Calculated properties

[r2SCAN+rVV10 shifted to the HSE06 gap] RbTlCuBr₆ (P1): index of refraction at 14° to the a-axis for a wavelength of 589 nm = 1.52, refractive index (589 nm, 32° from c) = 2.19, refractive index n at 38° from [010] (λ = 589 nm) = 2.34
[r2SCAN meta-GGA] Er₄Pt₉Al₂₄ (P1̄): ρ × λ (worst axis) = 67.9 ×10⁻¹⁶ Ω m²
[r2SCAN meta-GGA] Ca2Co17 (R-3m): volume = 12.7 Å^3/atom
[r2SCAN+rVV10] C₁₄H₁₈O₆ (P1̄): minimum hydrogen–oxygen bond distance d_min = 1.01 Å, minimum carbon–hydrogen bond distance d_min = 1.08 Å, minimum carbon–oxygen bond distance d_min = 1.23 Å
[r2SCAN meta-GGA] Ta₄Ga₂CN (P3̄m1): wavelength of the dip in reflectivity = 470 nm, reflectance R(λ_dip) = 49 %
[r2SCAN shifted to the HSE06 gap] WO(P₂O₇) (Pnma): refractive index extrapolated to infinite wavelength = 1.78, ε∞ = 3.16, 589 nm refractive index = 1.82, long-wavelength refractive-index anisotropy = 0.040, birefringence Δn at 589 nm = 0.067, Abbe value = 22
[r2SCAN meta-GGA] TaVRuAl (F-43m): ⟨q_Bader⟩(Ta) = 0.75 e, ⟨q_Bader⟩(V) = 0.50 e, ⟨q_Bader⟩(Ru) = -2.47 e, ⟨q_Bader⟩(Al) = 1.23 e
[r2SCAN meta-GGA] Y₄SbS₂ (Cmcm): N(EF) including spin-orbit coupling = 0.32 per eV per atom
[r2SCAN+rVV10] Ba3Au3As2 (Cmcm): imaginary part of the interband dielectric function at 0.5 eV = 4.7, imaginary part of the interband dielectric function at 0.75 eV = 12, imaginary part of the interband dielectric function at 1 eV = 9.7, imaginary part of the interband dielectric function at 1.25 eV = 6.7, imaginary part of the interband dielectric function at 1.5 eV = 10, imaginary part of the interband dielectric function at 2 eV = 13
[HSE06 hybrid DFT] V₃Ni₅Sb₅ (C2): calculated minimum direct band gap = 0.96 eV, calculated energy gap including spin-orbit interaction = 0.60 eV, calculated SOC-corrected minimum direct gap = 0.94 eV
[r2SCAN+U] Cu₂FeCrO₄ (P3̄m1): elastic shear modulus = 58.4 GPa, modulus of elasticity = 157 GPa, Poisson coefficient = 0.34, ρ = 5.54 g/cm³, K = 158 GPa, universal anisotropic index = 2.5
[r2SCAN meta-GGA] CaZrAs2 (R-3m): average atomic basin volume of calcium from Bader analysis = 13.7 Å³, average atomic basin volume of zirconium from Bader analysis = 14.5 Å³, average atomic basin volume of arsenic from Bader analysis = 32.1 Å³